Simulation summary

formula; symmetry; system; functional; result
AgAl; P4/mmm; in the unit cell of AgIn; DFT-r2SCAN; "DOS within ~0.2 eV of E_F 0.372 states/eV per atom; Fermi velocity averaged over the Fermi surface 10.66 10⁵ m/s"
antimony selenide; -; freestanding sheet, biaxially strained in plane by -1%; DFT-PBE; "energy difference ΔE with respect to the unstrained lattice 0.813 meV per atom; mean normal membrane stress (tension positive) -0.282 N/m"